tetragonal Sr₃Sc₂O₆ [I4/mmm], Hᵢ center, defect formation energy minimized over growth conditions by r²SCAN with HSE06 band edges -> formation energy E_f of the defect with charge +1 for a Fermi level at the top of the valence band -1.20 eV, formation energy E_f of the defect with charge -1 for a Fermi level at the top of the valence band 3.31 eV
Ga4GeSb2Te [I-42m], Sb vacancy by r²SCAN+rVV10 with HSE06 band edges (remark: further charges may be stable) -> transition level (+1/-1) above Ev 0.24 eV, transition level (+1/-1) below Ec 0.67 eV, double acceptor level (-1/-2) above Ev 0.71 eV, double acceptor level (-1/-2) below Ec 0.20 eV, triple acceptor level (-2/-3) above Ev 0.72 eV, triple acceptor level (-2/-3) below Ec 0.19 eV
β-MoGe2 [I4/mmm], (110) surface, ending in MoGe2 over MoGe2 by r²SCAN -> E_vac − EF 4.19 eV
rock salt KI, Schottky vacancy pair by RPA+ on r²SCAN's orbitals -> E_f (infinitely separated, fully charged defects) 2.16 eV
rhombohedral Al₆Ge₅ [R3̄c], As_Ge center, 12c site (0, 0, 0.14), most favorable growth conditions for this defect by r²SCAN with HSE06 band edges -> formation energy E_f of the defect with charge +1 for a Fermi level at the top of the valence band 0.29 eV, formation energy E_f of the defect with charge 0 for a Fermi level at the top of the valence band 1.11 eV
alpha-Al₂O₃, Hf_Al–Hf_Al center by PBE0 -> double donor level (+2/+1) above Ev 5.79 eV, donor level (+1/0) above Ev 6.47 eV, acceptor ionization energy (0/-1) 7.41 eV, double acceptor level (-1/-2) above Ev 8.13 eV
(107)-oriented orthorhombic Sr₃Pd₄Bi₄ surface [Immm], Pd termination above Pd and 2 Bi by r²SCAN+rVV10 -> Δz of surface Pd (positive away from the slab center) -0.49 Å
(100)-oriented monoclinic Hg₂SnS₂Br₂ surface [P2₁/c], Br termination above SnS, from the bulk band edges by r²SCAN+rVV10 -> ionization potential (IP) 5.87 eV
(101)-oriented orthorhombic CaLaIr₂Ga surface [Imm2], La termination above 2 Ir and, on the other side, Ga termination above Ca by r²SCAN -> mean surface excess energy per unit area 1.13 J/m^2, azimuthally averaged mean surface stress (tensile > 0) 1.8 N/m
monoclinic LaY₇O₁₂ [C2/c], V_Y⁰ center, in the yttrium-rich limit, 4e position at fractional coordinates 0, 0.22, 0.25 by r²SCAN -> defect formation enthalpy ΔHf 13.54 eV
TiMn2 [P63/mmc], (10-11) surface, ending in TiMn over Mn by r²SCAN -> E_vac − EF 4.03 eV
(001)-oriented orthorhombic Ba(NH₃)(BH₄)₂ surface [Pnma], H termination above 2 H, from the bulk band edges by r²SCAN -> ionization potential (IP) 7.40 eV